According to LDA, a (110) film of CuGaTe2 (about 8 Å thick) has a calculated band gap of 0.87 eV.
According to HSE06, VHf2NbC4 in C2/m has a calculated band gap of 0.00 eV.
According to HSE06, Al4Ir5Hf in P4/mmm, No. 123 has a calculated band gap of 0.00 eV.
At the r2SCAN+SOC level, the (11-20) Zn2YbAs2 surface in P-3m1, No. 164 (4.1-Å-thick slab) shows a calculated band gap of 0.33 eV.
According to MS1, AlNi2Si3 in C222_1, No. 20 has a calculated band gap of 0.00 eV.
According to HSE06, the (100) Ca3N2 surface in C2/m, No. 12 (19.4-Å-thick slab) has a calculated band gap of 1.22 eV. Experimentally, bulk Ca3N2 (α, anti-bixbyite, Ia-3) has a band gap of 1.55 eV.
At the mBEEF level, ZrBrCl in P2_1/m, No. 11 shows a calculated band gap of 0.49 eV.
At the HSE06 level, a two-dimensional structure of GeBiGaTe4 in C2/m, No. 12 (number of layers: 1) shows a calculated band gap of 0.00 eV.